DFT results

formula, space group, case, theory, remark, result
O2 adsorbed on Si-terminated hexagonal MoSi2(10-11), -, -, detailed balance with unit sticking on optB88-vdW//rev-vdW-DF2, the same calculation in rev-vdW-DF2 missed its lab check on binding energies, log10 of the rate constant for desorption in s⁻¹ at 200 °C -14.1; log10 of the rate constant for desorption in s⁻¹ at 300 °C -8.8; log10 of the rate constant for desorption in s⁻¹ at 400 °C -5.1
OH-terminated amorphous HfO₂ (6.7 OH nm⁻²), -, "tetrakis(dimethylamido)hafnium adsorbed on a full inhibitor layer of acetic acid (bound by AcOH + OH* → C2H3O2* + H2O; 6.7 per nm²), 1.19 nm² supercell, gas pressure 10 Pa", transition-state theory on optB88-vdW//r²SCAN+rVV10, not checked against measurements; one patch of a glass that a learned potential made; with estimated vibrations, "lg θeq for molecular adsorption at 250 °C, with no reactions considered -11.1"
gaseous Si(OMe)3(OiPr), -, name: isopropoxytrimethoxysilane, binary-encounter-Bethe (BEB) theory on Hartree-Fock orbitals with an ωB97M-V threshold, not checked against measurements, Maxwellian EII rate coefficient at kT_e = 2 eV 2.3e-16 m³/s; Maxwellian EII rate coefficient at kT_e = 3 eV 2.5e-15 m³/s; Maxwellian EII rate coefficient at kT_e = 5 eV 2.1e-14 m³/s; Maxwellian EII rate coefficient at kT_e = 10 eV 1.3e-13 m³/s
Si₂H₆ on Si-terminated C54 TiSi₂(111) with 10.3 preadsorbed Cl atoms per nm², -, 1.36 nm² surface supercell, RPBE//rev-vdW-DF2, the same calculation in rev-vdW-DF2 missed its lab check on clean surfaces; the surface itself rearranges; the layer rearranges into a lower form than its reference; an adsorbed state may be short-lived; it may split as it lands; the layer has a lower arrangement that the search missed; may include a further rebuilding of the surface, binding energy to the surface (negative if bound) 0.18 eV
reaction Ru(hfac)2(CO)2* + O* → Ru(hfac)(CO)2* + CF3C(O)2CHC(CF3)O* on Ru(0001), -, hfac: hexafluoroacetylacetonate, harmonic transition-state theory on r²SCAN+rVV10//rev-vdW-DF2, "the same calculation in rev-vdW-DF2 missed its lab check on barriers; only an estimate, as no saddle converged", "log10 k_fwd (s⁻¹ per site, unit coverages) at 200 °C -7.9; log10 k_fwd (s⁻¹ per site, unit coverages) at 300 °C -3.7; log10 k_fwd (s⁻¹ per site, unit coverages) at 400 °C -0.8; base-10 logarithm of the per-site reverse rate constant in s⁻¹ at 300 °C and unit coverages -8.1"
[AuCl(H₂O)](aq), -, "linear, spin multiplicity 1", B3LYP-D4/C-PCM with no outer waters, -, d(Au–Cl) 2.280 Å; Au–Ow bond distance 2.119 Å
the reaction Ru(tmm)(CO)3(g) → Ru(s) + 4 C(s) + 3/2 CO2(g) + 3/2 CH4(g), -, tmm: trimethylenemethane, RPBE//rev-vdW-DF2, "this method missed its lab check, putting depositions too far uphill", electronic energy of reaction -2.65 eV; Gibbs free energy of reaction at 200 °C and 1 bar partial pressure of each gas -3.63 eV; Gibbs free energy of reaction at 300 °C and 1 bar partial pressure of each gas -3.83 eV; Gibbs free energy of reaction at 400 °C and 1 bar partial pressure of each gas -4.01 eV
the reaction Ti(CH3CH(CH3)OH)(CH3CH(CH3)O)N* → Ti(CH3CH(CH3)O)N* + CH3CH(CH3)OH* on N/Ti-terminated TiN(100), -, -, optB88-vdW//rev-vdW-DF2, this method puts whole depositions too far uphill, reaction energy at infinite separation of the adsorbed species 0.79 eV
RuSiTa, Ima2, "DFT-r2SCAN optimised structure, c0 < a0 < b0", LAK + Boltzmann transport with a constant mean free path, the same calculation in r2SCAN missed its lab check; so anisotropic that a polycrystal's value can lie far from the mean, "295 K ordinary Hall coeff. (low field, B along a, − for electrons, + for holes) -15.9 ×10⁻¹⁰ m³/C; ordinary RH at 295 K (H ∥ b, low-field limit, negative if electron-like) -6.35 ×10⁻¹⁰ m³/C; ordinary Hall resistivity per unit field ρH/B at 295 K for weak B along c (negative for electron-like conduction) -4.08 ×10⁻¹⁰ m³/C; directional mean of the ordinary Hall coefficient for ωcτ ≪ 1 at 295 K (RH < 0 for electrons) -8.78 ×10⁻¹⁰ m³/C"
HfF4(100) with one added HfF4 unit, -, "reaction Hf* + 4 F* + C2H6(g) → HfF3(C2H5)(g) + HF(g) at the added Hf atom (originally bonded to 6 F), 1.52 nm² cell", rev-vdW-DF2//r²SCAN+rVV10, r2SCAN+rVV10 missed its lab check on which materials etch, overall ΔE per removed atom 3.66 eV
a free-standing (112) film of 4 cation layers cut from anatase (I41/amd) TiO2, -, bare, r²SCAN+rVV10, not checked against measurements, "mean cation–anion bond length in cation layer 1 (numbered from the surface, average of the two faces) 1.855 Å; mean cation–anion bond length in cation layer 2 (numbered from the surface, average of the two faces) 1.937 Å"
gas-phase dissociative ionization e⁻ + Ni(MeCp)F → Ni(MeCp)⁺ + F + 2 e⁻, -, -, ωB97M-V//ωB97X-D3(BJ), not checked against measurements; a ground state's spin is unsure, minimum energy thermochemically required for the reaction at 0 K 11.89 eV
gas-phase silylation Ru(CH3)Cp(CO)2 + SiH4 → Ru(SiH3)(CH3)(CO)2 + CpH, -, -, PBE0-D3(BJ)//ωB97X-D3(BJ), not checked against measurements, ΔrH(298 K) 168.0 kJ mol⁻¹
gas-phase dissociation Si(SiMe3)F3 → Si(SiMe3)F2 + F, -, -, ωB97M-V//ωB97X-D3(BJ), not checked against measurements, energy required to break the bond at T = 0 K 6.84 eV
reaction SiH₄* + F* → SiH₃* + HF* on Mo(110) precovered with 10.7 F per nm², -, 1.12 nm² surface supercell, harmonic transition-state theory on r²SCAN+rVV10//rev-vdW-DF2, "the same calculation in rev-vdW-DF2 missed its lab check on clean surfaces' barriers; the layer rearranges into a higher form than its reference, and a lower one may exist; an adsorbed state may be short-lived; it may split as it lands; the layer has a lower arrangement that the search missed; the barrier may be too high, as the path starts above the reactants' lowest state; only an estimate, as no saddle converged", "log10 k_fwd (s⁻¹ per site, unit coverages) at 200 °C -8.2; log10 k_fwd (s⁻¹ per site, unit coverages) at 300 °C -4.5; log10 k_fwd (s⁻¹ per site, unit coverages) at 400 °C -1.9"
low-density a-InGaZnO₄ (ρ = 5.53 g/cm³), -, "O atom (bonded to 1 Ga and 2 Zn; 2.75 Å from the defect) at an O vacancy holding one H (charge +1; as H on metal; the missing O was bonded to 2 In and 1 Zn; nearest metals In at 1.9 Å, In at 2.0 Å, In at 3.2 Å, Zn at 3.4 Å and In at 3.4 Å)", DFT-r2SCAN, "not checked against measurements; a learned potential made the glass; includes a lasting rearrangement of the glass; without the cell's charged background, about 0.2 eV higher per unit of positive charge; with the core hole its sign may differ", "ΔEB(O 1s, initial state) with respect to the pristine-film O average -0.15 eV; O 1s BE shift (initial state only, same atom, defective minus pristine) -0.20 eV"
gas-phase ion-pair formation e⁻ + StBu → (CH3)2CS⁺ + CH3⁻ + e⁻, -, parent molecule: tert-butanethiyl radical, B2GP-PLYP-D3(BJ)//ωB97X-D3(BJ), not checked against measurements, minimum energy thermochemically required for the reaction at 0 K 9.79 eV
"bare, unpassivated NiSi(010) (space group No. 62, Pnma setting, b shortest)", -, "Cl atom (bonded to Si, and to Ni of the surface; one of 2 alike) of intact adsorbed SiHCl3, at a coverage of 0.89/nm²", PBEsol ΔSCF on r²SCAN+rVV10 geometries, "its lab check passed, but had no case like this; the thin slab distorts; the surface is metastable, as it has a lower form; at best metastable, as a reacted form is lower", "EB(Cl 2p3/2) (EF = 0, calibrated to one experimental line) 198.58 eV"
one fluorine atom introduced into the amorphous Ta₂N structure, -, "in one cell, at the highest saddle of the easiest endless path, with nearby atoms Ta 2.08, Ta 2.10, Ta 2.12, N 2.38, Ta 2.54 Å away, without zero-point energy", RPBE on rescaled r²SCAN geometries, "not checked against measurements; a most stable site has a host atom moved to another place, and a lower one may have been missed; for H in metallic glasses such barriers are mostly above the measured ones; a learned potential made the glass", activation energy for diffusion 2.71 eV
adsorbed Al cluster of size n = 5 on Cu(111), -, unreacted with the surface, DFT-PBEsol, "the same calculation in r2SCAN+rVV10 missed its lab check; a larger cell may hold a lower, longer shape", energy of the heaped or upright form less the flat-lying form 0.62 eV
F occupying the oxygen site in amorphous 3:1:1 In-Ga-Zn oxide, -, "in place of an O atom that was bonded to Zn at 1.91 and 1.94 Å and In at 2.10 Å, Fermi level at the bottom of the conduction band, with 1/2 F₂ and 1/2 O₂ as references", DFT-HSE06, a learned potential made the glass; not checked against measurements; one site in one model; may include the glass's own relaxation, "defect formation energy, q = +1 -1.34 eV"
carbon, Fd3̄m, "biaxial tension, εxx = εyy, σzz = 0, z ⊥ (111)", DFT-PBEsol, -, average in-plane true stress at 12% biaxial strain 87.4 GPa; average in-plane true stress at 14% biaxial strain 92.7 GPa; average in-plane true stress at 16% biaxial strain 96.2 GPa; average in-plane true stress at 18% biaxial strain 98.2 GPa; average in-plane true stress at 20% biaxial strain 99.0 GPa; average in-plane true stress at 22% biaxial strain 98.7 GPa
isolated S⁰–Zn⁰ atom pair, -, "sign convention: + for a positive Zn end, state: lowest found", scalar-relativistic r²SCAN, -, μ(R = 0.2 Å) 0.43 D; μ(R = 0.25 Å) 0.08 D; μ(R = 0.3 Å) -3.69 D; μ(R = 0.35 Å) -3.99 D; μ(R = 0.4 Å) -3.96 D; μ(R = 0.45 Å) -2.21 D
sapphire (alumina), -, "phosphorus atom occupying an aluminum lattice site (P_{Al}), charge +2, atom: O with 1 P at 1.69 Å and 3 Al at 1.96 to 2.24 Å, 1.7 Å from the defect", HSE06 ΔSCF on r²SCAN geometries, such values missed their lab check, change in oxygen 1s binding energy from its perfect-crystal value 1.69 eV